Simulation summary

* Rb2CuAgC4 (I4/mmm): DFT (r2SCAN) formation energy per atom 0.28 eV/atom
* Na2Nb3Tc3Te6 (P-6): r2SCAN+rVV10 formation energy per atom -0.59 eV/atom
* cubic NiCuBe2 (Fm-3m): DFT (r2SCAN) formation energy per atom -0.26 eV/atom
* monoclinic YZrBO5 (C2/c): DFT (PBE) formation energy per atom -3.06 eV/atom
* triclinic Sr2CoSbO6 (P-1): DFT (r2SCAN) formation energy per atom -2.21 eV/atom
* AgAu3S2 (R-3m): vdW-DF3-opt2 formation energy per atom -0.03 eV/atom
* triclinic Hf4B2O11 (P1): DFT (PBE) formation energy per atom -3.11 eV/atom
* rhombohedral Lu17Al15O48 (R-3): hybrid DFT (HSE06) formation energy per atom -3.42 eV/atom
* Li2TaIr4Al (P4/mmm): DFT (PBE) formation energy per atom -0.62 eV/atom
* Cd2Fe3O8 (C2): DFT (r2SCAN) formation energy per atom -1.37 eV/atom
* monoclinic FeSc2CrN4 (C2): HSE06+D3 formation energy per atom -1.35 eV/atom
* orthorhombic FeReO4 (Immm): DFT (r2SCAN) formation energy per atom -1.68 eV/atom
* Cr2MoO6 (P312): DFT (PBE) formation energy per atom -1.90 eV/atom
* orthorhombic Na3Li2AlSi2O8 (Cmce): DFT (r2SCAN) formation energy per atom -2.69 eV/atom
* triclinic V5O12 (P-1): DFT (r2SCAN) formation energy per atom -2.46 eV/atom
* orthorhombic Eu2Ni3Si5 (Ibam): DFT (PBE) formation energy per atom -0.69 eV/atom
* tetragonal Mn4As2Te (I-4m2): r2SCAN+rVV10 formation energy per atom -0.41 eV/atom
* monoclinic AgRuF7 (P21/m): r2SCAN+rVV10 formation energy per atom -1.76 eV/atom
* cubic Mg7Rh (Im-3m): DFT (r2SCAN) formation energy per atom -0.08 eV/atom
* hexagonal Ti5BSb3 (P63/mcm): DFT (r2SCAN) formation energy per atom -0.67 eV/atom
* orthorhombic CsRbO (Pmn21): DFT (r2SCAN) formation energy per atom -1.04 eV/atom
* orthorhombic GdHfSn (Pnma): DFT (r2SCAN) formation energy per atom -0.52 eV/atom
* V2O3 (Ia-3): DFT (r2SCAN) formation energy per atom -2.63 eV/atom; vs experiment: V2O3 (R-3c): formation enthalpy = -1219 kJ/mol (298 K)
* monoclinic CsRb4Br5 (C2/m): r2SCAN+rVV10 formation energy per atom -1.94 eV/atom